DFT results

According to r2SCAN with semicore states, a Ga atom (bonded to 4 O at 1.80 to 1.90 Å) (the higher in coupling of 2 such) in amorphous InGaZnO4 of low density (5.53 g/cm³) (defect-free, quenched sample 1) (remark: such values missed their lab check; a learned potential made the glass) has a nuclear quadrupole coupling constant C_Q of ⁷¹Ga of 22.4 MHz. According to r2SCAN with semicore states, a Ga atom (bonded to 5 O at 1.88 to 1.99 Å) in Ga₂O₃ in the amorphous state (pristine, quenched model 2) (remark: such values missed their lab check; a learned potential made the glass) has a nuclear quadrupole coupling constant C_Q of ⁷¹Ga of 7.1 MHz. According to HSE06 on r2SCAN geometries, a Ga atom (bonded to 5 O at 1.85 to 2.03 Å) in amorphous In-Ga-Zn-O (In:Ga:Zn = 1:3:2) (pristine, quenched model 7) (remark: such values missed their lab check; a learned potential made the glass) has a nuclear quadrupole coupling constant C_Q of ⁷¹Ga of 5.4 MHz. At the LAK on r2SCAN geometries level, a Ga atom (bonded to 4 O; 2.46 Å from the defect) at an O vacancy (charge +2; the missing O was bonded to 2 In and 1 Ga; nearest metals In at 2.2 Å, Ga at 2.5 Å, In at 2.5 Å, Zn at 3.4 Å and In at 3.9 Å) in amorphous In-Ga-Zn-O (In:Ga:Zn = 1:1:2) (remark: such values missed their lab check; a learned potential made the glass; includes a lasting rearrangement of the glass) shows a nuclear quadrupole coupling constant C_Q of ⁷¹Ga of -21.6 MHz. According to LAK on r2SCAN geometries, a Ga atom (bonded to 4 O; 3.02 Å from the defect) at interstitial H (charge -1; as H on metal; nearest metals Ga at 1.6 Å, In at 1.9 Å, Ga at 2.7 Å, In at 2.9 Å and Ga at 3.0 Å) in amorphous In-Ga oxide (In:Ga = 1:1) (remark: such values missed their lab check; a learned potential made the glass; usually not the lowest form at this charge) has a nuclear quadrupole coupling constant C_Q of ⁷¹Ga of -20.9 MHz. At the DFT-r2SCAN level, a Ga atom (bonded to 4 O; 3.51 Å from the defect) at interstitial H (charge +1; as a hydroxyl; nearest metals Zn at 2.5 Å, In at 2.7 Å, In at 2.8 Å, In at 3.2 Å and In at 3.2 Å) in amorphous In-Ga-Zn oxide (In:Ga:Zn = 2:1:1) (remark: such values missed their lab check; a learned potential made the glass) shows a nuclear quadrupole coupling constant C_Q of ⁷¹Ga of 11.6 MHz and an EFG asymmetry parameter η of 0.70. At the HSE06 on r2SCAN geometries level, a Ga atom (bonded to 4 O; 3.49 Å from the defect) at interstitial H (charge -1; as a hydroxyl; nearest metals Zn at 2.3 Å, Ga at 2.4 Å, Ga at 2.4 Å, In at 2.8 Å and In at 2.9 Å) in amorphous In-Ga-Zn-O (In:Ga:Zn = 2:2:1) (remark: such values missed their lab check; a learned potential made the glass; it may ionize in a larger cell; metals trap two of the electrons, and in HSE06 such forms are almost never as stable as charge +1) shows a nuclear quadrupole coupling constant C_Q of ⁷¹Ga of 29.9 MHz. According to DFT-r2SCAN, a Ga atom (bonded to 4 O; to 5 O without the defect; 3.78 Å from the defect) at an O vacancy holding one H (charge -1; as H on metal; the missing O was bonded to 2 In and 1 Ga; nearest metals Ga at 1.6 Å, In at 1.9 Å, In at 2.3 Å, In at 3.2 Å and Zn at 3.3 Å) in amorphous In-Ga-Zn-O (In:Ga:Zn = 1:2:1) (remark: such values missed their lab check; a learned potential made the glass; metals trap two of the electrons, and in HSE06 such forms are almost never as stable as charge +1) has a nuclear quadrupole coupling constant C_Q of ⁷¹Ga of 21.3 MHz and an EFG asymmetry parameter η of 0.87.